YScAl (Cmcm, No. 63) by r²SCAN → interband part of Im ε(ω) at a photon energy of 3 eV 12, interband part of Im ε(ω) at a photon energy of 5 eV 5.0
Hf₂Ir (Fd3̄m, No. 227) by r²SCAN → interband part of Im ε(ω) at a photon energy of 3 eV 22, interband part of Im ε(ω) at a photon energy of 5 eV 13
ErMgAg (P6̄2m, No. 189) by r²SCAN → interband part of Im ε(ω) at a photon energy of 0.5 eV 105, interband part of Im ε(ω) at a photon energy of 0.75 eV 49, interband part of Im ε(ω) at a photon energy of 1 eV 28, interband part of Im ε(ω) at a photon energy of 1.25 eV 20, interband part of Im ε(ω) at a photon energy of 1.5 eV 19, interband part of Im ε(ω) at a photon energy of 2 eV 16
Ni₃Cu₃Zn₂B (P6̄2m, No. 189) by r²SCAN → interband part of Im ε(ω) at a photon energy of 3 eV 11, interband part of Im ε(ω) at a photon energy of 5 eV 7.0
NbNi₄Pt (F4̄3m, No. 216) by r²SCAN → interband part of Im ε(ω) at a photon energy of 3 eV 18, interband part of Im ε(ω) at a photon energy of 5 eV 7.5
Ba₂LaRhO₆ (Fm3̄m, No. 225) by r²SCAN → interband part of Im ε(ω) at a photon energy of 0.5 eV 1.0, interband part of Im ε(ω) at a photon energy of 0.75 eV 0.12, interband part of Im ε(ω) at a photon energy of 1 eV 0.06, interband part of Im ε(ω) at a photon energy of 1.25 eV 0.82, interband part of Im ε(ω) at a photon energy of 1.5 eV 1.6, interband part of Im ε(ω) at a photon energy of 2 eV 6.6
ZnGa (P4/mmm, No. 123) by r²SCAN → interband part of Im ε(ω) at a photon energy of 0.5 eV 21, interband part of Im ε(ω) at a photon energy of 0.75 eV 36, interband part of Im ε(ω) at a photon energy of 1 eV 22, interband part of Im ε(ω) at a photon energy of 1.25 eV 25, interband part of Im ε(ω) at a photon energy of 1.5 eV 41, interband part of Im ε(ω) at a photon energy of 2 eV 24
CaMgAuIn (C2/m, No. 12) by r²SCAN → interband part of Im ε(ω) at a photon energy of 3 eV 11, interband part of Im ε(ω) at a photon energy of 5 eV 3.6
Pd₂AgGa₈ (C2/m, No. 12) by r²SCAN → interband part of Im ε(ω) at a photon energy of 0.5 eV 90, interband part of Im ε(ω) at a photon energy of 0.75 eV 89, interband part of Im ε(ω) at a photon energy of 1 eV 70, interband part of Im ε(ω) at a photon energy of 1.25 eV 56, interband part of Im ε(ω) at a photon energy of 1.5 eV 47, interband part of Im ε(ω) at a photon energy of 2 eV 33
Ta₃Nb₄Mo₂ (C2/m, No. 12) by r²SCAN → interband part of Im ε(ω) at a photon energy of 0.5 eV 103, interband part of Im ε(ω) at a photon energy of 0.75 eV 35, interband part of Im ε(ω) at a photon energy of 1 eV 20, interband part of Im ε(ω) at a photon energy of 1.25 eV 16, interband part of Im ε(ω) at a photon energy of 1.5 eV 17, interband part of Im ε(ω) at a photon energy of 2 eV 21
Pt₇Ag₃ (Amm2, No. 38) by r²SCAN → interband part of Im ε(ω) at a photon energy of 0.5 eV 140, interband part of Im ε(ω) at a photon energy of 0.75 eV 91, interband part of Im ε(ω) at a photon energy of 1 eV 68, interband part of Im ε(ω) at a photon energy of 1.25 eV 48, interband part of Im ε(ω) at a photon energy of 1.5 eV 36, interband part of Im ε(ω) at a photon energy of 2 eV 22
La4GeTe3 (I4/mmm) by r²SCAN+rVV10 → interband part of Im ε(ω) at a photon energy of 3 eV 5.7, interband part of Im ε(ω) at a photon energy of 5 eV 10
HgIn₈ (I4/mmm, No. 139) by r²SCAN → interband part of Im ε(ω) at a photon energy of 0.5 eV 51, interband part of Im ε(ω) at a photon energy of 0.75 eV 36, interband part of Im ε(ω) at a photon energy of 1 eV 28, interband part of Im ε(ω) at a photon energy of 1.25 eV 26, interband part of Im ε(ω) at a photon energy of 1.5 eV 30, interband part of Im ε(ω) at a photon energy of 2 eV 14
Ta2NbV (P4/mmm) by r²SCAN → interband part of Im ε(ω) at a photon energy of 3 eV 18, interband part of Im ε(ω) at a photon energy of 5 eV 16
NpOSe (P4/nmm) by r²SCAN → interband part of Im ε(ω) at a photon energy of 3 eV 7.7, interband part of Im ε(ω) at a photon energy of 5 eV 4.3
Au8Zn2Al (C2/m) by r²SCAN → interband part of Im ε(ω) at a photon energy of 0.5 eV 102, interband part of Im ε(ω) at a photon energy of 0.75 eV 54, interband part of Im ε(ω) at a photon energy of 1 eV 37, interband part of Im ε(ω) at a photon energy of 1.25 eV 28, interband part of Im ε(ω) at a photon energy of 1.5 eV 21, interband part of Im ε(ω) at a photon energy of 2 eV 13